| compound | case | functional | remark | result |
|---|---|---|---|---|
| dissociative electron attachment to gas-phase HfCl₂(NH₂) forming NH₂⁻ and HfCl₂ | - | r²SCAN-D4//ωB97X-D3(BJ) | not checked against measurements | 0 K thermochemical threshold energy 4.11 eV |
| reaction NH₃* + Cl* → NH₂* + HCl* on the W(110) surface | - | optB88-vdW//rev-vdW-DF2 | the same calculation in rev-vdW-DF2 missed its lab check; only an estimate, as no saddle converged | barrier height from the separately adsorbed reactants 1.74 eV |
| polar orthorhombic (Pca21) Hf₀.₅Zr₀.₅O₂ with Ga on 18.8% of the cation sites and compensating vacancies on 4.69% of the O sites | relaxed lattice parameters and positions (zero stress), one Hf₁₃Zr₁₃Ga₆O₆₁ SQS, no configurational averaging | r²SCAN+rVV10 | - | CN_eff(O) 3.2; average bond length of O 2.087 angstrom |
| [Ge(HO₂)(OH)₄]⁻ + H₂O₂ = [Ge(HO₂)₂(OH)₃]⁻ + H₂O (aqueous) | ligand, in any protonation state: peroxide | PBE0-D3(BJ)/SMD//B3LYP-D4 with no outer waters | not checked against measurements, and ωB97M-V/SMD's mean absolute error on binding constants is 8.1 log units | log K at 25 °C -0.2 |
| CsCl-type RuAl(110) / one sheet of h-BN / CsCl-type RuAl(110) junction | from the bottom layer upward, supercells of 5:12:5 surface cells, maximum applied strain 1.4%, layer-to-layer rotations of 5° then 5° in the close-packed rows, zigzag rows for the sheet | r²SCAN+rVV10 | an idealized interface; a layer is distorted or partly rebuilt | interlayer spacing (between the h-BN and the upper RuAl) 2.82 Å; shortest B-Al distance (between the h-BN and the upper RuAl) 2.60 Å; shortest B-Ru distance (between the h-BN and the upper RuAl) 2.55 Å; shortest N-Al distance (between the h-BN and the upper RuAl) 2.33 Å; shortest N-Ru distance (between the h-BN and the upper RuAl) 2.19 Å |
| (3-aminopropyl)triethoxysilane adsorbed on Ru(0001), with a full layer of H in fcc hollows | non-dissociative adsorption, θ = 0.63 nm⁻² | vdW-DF2 | at best metastable, as a reacted form is lower in r2SCAN+rVV10 | d_min(N_ads-Ru_surf) 2.51 angstrom |
| Ga dangling-bond centre with two As and one O neighbours near the interface of Al₂O₃ and cation-terminated In₀.₅Ga₀.₅As(001) | 0.5 Å into the In0.5Ga0.5As from interface 2, the lower cation-terminated (001) face of In0.5Ga0.5As against Al2O3, total charge 0, reaction: Ga• + HCl → Ga-Cl + H | LC-ωPBE | one path at one site in one model; the dangling bond's spin starts on another atom; the released atom ends up bonded, not free; the products have a lower arrangement; not checked against measurements | FS energy referenced to the separated reactants, neutral dangling bond and gas-phase HCl -1.38 eV |
| (001) face of silicon (2×1 structure, rest of the surface covered with H) | band of the Si-H stretch of SiH2 bonded to two Si (the higher in wavenumber of 2 such; one mode per cell) at the reacting site before the step Cl* + H* → HCl(g) (with both atoms from the first of two neighbouring top atoms that aren't dimerised (SiH-Cl and SiH-H); each site atom also has an outer H), 2.4 nm² supercell | r²SCAN+rVV10 | - | mean bond length ⟨r⟩ of the stretching bonds 1.482 angstrom; Cartesian interatomic force constant along the bond 16.8 eV/Å² |
| SiBCN (amorphous, 8 at% H, model formula Si₂₈B₂₄N₅₄C₈H₁₀) | one HF molecule, one amorphous cell, at the diffusion path's bottleneck, nearest atom 2.05 Å from its center in the gas-free matrix, minimum penetrant–matrix distance H–N 2.08 Å | transition-state theory on r²SCAN+rVV10 | not checked against measurements; the glass is a bond-switching model; for the intact gas, which may also react with the glass; the gas reacts beyond the saddle; uncertain by an order of magnitude or more; a real film may be far more permeable | log₁₀[P/(mol m⁻¹ s⁻¹ Pa⁻¹)] (that cell, dilute gas, 200 °C) -14.0; log₁₀[P/(mol m⁻¹ s⁻¹ Pa⁻¹)] (that cell, dilute gas, 400 °C) -14.1 |
| the reaction NbF5* + SiI3* → NbF4* + SiFI3* on Si-terminated NbSi2(10-12) | - | r²SCAN+rVV10//rev-vdW-DF2 | the same calculation in rev-vdW-DF2 missed its lab check; further bonds break past the saddle | barrier height from the separately adsorbed reactants 0.34 eV |
| near-interfacial oxygen vacancy in the HfO₂/Si(001) system | 0.3 Å into the amorphous HfO2 from interface 1, the upper (001) face of Si against HfO2, at a site bonded to 1 Hf + 2 Si, Fermi level at the VBM of Si, against O2 molecules | HISS | one site in one model; a lower structure may be missing; not checked against measurements | formation energy, charge state +2 5.20 eV |
| gas-phase reaction Ir(Me-amd)(chd) + H2 → IrH(chd) + HMe-amd | Me-amd: N,N'-dimethylacetamidinato, chd: 1,3-cyclohexadiene | ωB97M(2)//PBE0-D3(BJ) | not checked against measurements | ΔH(298 K) of reaction 156.9 kJ mol⁻¹ |
| a-Al₂O₃ with an OH site density of 7.2 sites/nm² | reaction O-H* + Mo(PhEt)2 → O-Mo(PhEt)(PhEt·H)* (Mo(PhEt)2 = bis(ethylbenzene)molybdenum) at a full inhibitor layer of bis(dimethylamino)dimethylsilane (bound by SiMe2(NMe2)2 + H* → SiC4H12N* + C2H7N; 1.8 per nm²), 1.11 nm² surface unit cell | r²SCAN+rVV10 | not checked against measurements; a spectator ligand has slipped on or left its metal; one patch of a glass that a learned potential made; the slab has a lower form | reaction energy to the adsorbed products, relative to the separated reactants 0.99 eV |
| amorphous GaZnO_x (Ga/Zn = 1/1) | Zn atom (neighbours O at 1.94 and 2.05 Å; H at 1.63 Å; nearest metal Ga at 2.54 Å; 1.63 Å from the defect) at an O vacancy holding one H (charge 0; as H on metal; the missing O was bonded to 1 Ga and 3 Zn; nearest metals Zn at 1.7 Å, Zn at 2.0 Å, Ga at 2.2 Å, Zn at 2.7 Å and Ga at 3.3 Å) | r2SCAN | not checked against measurements; a learned potential made the glass; the isotropic part lacks core polarization; this form is never the stable one in HSE06 | contact hyperfine coupling to the Zn-67 nucleus 155 MHz; ⁶⁷Zn hyperfine coupling A_xx (smallest-magnitude principal value) 142 MHz; principal value of A(⁶⁷Zn) with the second-largest magnitude 144 MHz; principal value of A(⁶⁷Zn) with the largest magnitude 179 MHz |
| organosilicate glass (SiCOH) with one methyl group to three Si (modelled as Si30C10O55H30) | reaction Si-O + HCl → Si-Cl + H-O of one molecule with one Si-O bond, at one 1.62 Å bond picked as typical, with the attacked Si bonded to 4 O, and the leaving O to 2 Si at an angle of 137° to the bond, in the product | r²SCAN+rVV10 | the glass is a bond-switching model | distance between the attacked Si and the leaving O 3.44 angstrom; distance of the molecule's chlorine atom from the attacked silicon atom 2.06 angstrom; d(Cl_molecule–H_transferred) 2.23 angstrom; O(leaving)–H(transferred) distance 0.96 angstrom |
| SiO₂ (amorphous, 4.1 surface OH per nm²) | C atom (in C6H14NSi; bonded to 2 H and 2 C; one of 2 alike) of the adsorbed product of the step O-H* + SiMe3(NC4H8) → O-SiMe2(NC4H8)* + CH4, surface coverage 0.69 nm⁻² | r²SCAN on r²SCAN+rVV10 geometries | one small patch, and a learned potential made the glass; the surface is metastable, as it has a lower form; the product may have lower forms | ground-state q_Bader(C) 0.04 e; Bader charge of C with the core hole (hole charge included) -1.06 e; Bader electrons gained by the adsorbate upon core-hole creation (overestimates the charge transfer) 0.06; initial-state C 1s CLS range over like atoms (max − min) 0.10 eV |
| gas-phase reaction Te(OiPr)2 → Te(OiPr) + OiPr | - | a collision-limit estimate on PBE0-D3(BJ) | not checked against measurements | log10 of the upper-bound first-order rate constant (s⁻¹) in the high-pressure limit at 200 °C -5.1; log10 of the upper-bound first-order rate constant (s⁻¹) in the high-pressure limit at 300 °C -0.7; log10 of the upper-bound first-order rate constant (s⁻¹) in the high-pressure limit at 400 °C 2.5 |
| zinc blende aluminum arsenide | Agᵢ | r2SCAN | a lower state may be missing; the spin is unsure | number of unpaired electrons in the +1 charge state 0.0; number of unpaired electrons in the 0 charge state 1; on-site magnetic moment of Ag in the 0 charge state, integrated over the PAW sphere 0.15 Bohr magnetons |
| the gas-phase addition CrO2Cl2 + H2O → CrO(OH)2Cl2 | - | PBE0-D3(BJ)//ωB97X-D3(BJ) | not checked against measurements | enthalpy of activation at 298 K (singlet pathway, from separated reactants) 125.5 kJ mol⁻¹ |
| surface reaction CH₃NH_ads → CH₃_ads + NH_ads over Mo(321) | - | rev-vdW-DF2 | not checked against measurements | ΔE of reaction with adsorbates at infinite separation -0.91 eV |
| a free-standing (011) film of 8 cation layers cut from polar orthorhombic (Pca21) ZrO2 | polar axis c, 1×2 cell, with 1 × (O²⁻ added on the positive face and O²⁻ taken off on the negative face) per 76 Å² cell | r²SCAN+rVV10 | not checked against measurements | eff. coordination no., cation layer 1 from the positive-polarization side 5.1; eff. coordination no., cation layer 2 from the positive-polarization side 6.7; eff. coordination no., cation layer 3 from the positive-polarization side 6.9; eff. coordination no., cation layer 4 from the positive-polarization side 6.8; eff. coordination no., cation layer 5 from the positive-polarization side 6.7; eff. coordination no., cation layer 6 from the positive-polarization side 6.5 |
| Cu(111) with adsorbed CH₃C(N)NCCH₂ | - | r²SCAN+rVV10//rev-vdW-DF2 | the same calculation in rev-vdW-DF2 missed its lab check | ΔE_f (vs. CH₄(g), NH₃(g), H₂(g)) 6.75 eV |
| amorphous mixed oxide of indium, gallium and zinc in the atomic proportions 3:1:2 | O atom (neighbours Zn at 1.97 Å (which has 4 O), Zn at 2.02 Å (4 O), In at 2.08 Å (5 O), Zn at 2.10 Å (5 O); 2.47 Å from the defect) at an O vacancy (charge +2; the missing O was bonded to 2 In and 2 Zn; nearest metals Zn at 2.1 Å, In at 2.4 Å, In at 2.5 Å, Zn at 2.5 Å and In at 3.2 Å) | HSE06 ΔSCF on r²SCAN geometries | not checked against measurements; a learned potential made the glass; without the cell's charged background, about 0.2 eV higher per unit of positive charge | E_B(O 1s) − ⟨E_B(O 1s, defect-free film)⟩ 0.45 eV |
| layered hexagonal (held flat) GaN with La on 16.7% of the cation sites | stress-free, one quasi-random Ga40La8N48 cell | r²SCAN+rVV10 | not checked against measurements | total energy relative to the wurtzite structure 402.9 meV per formula unit |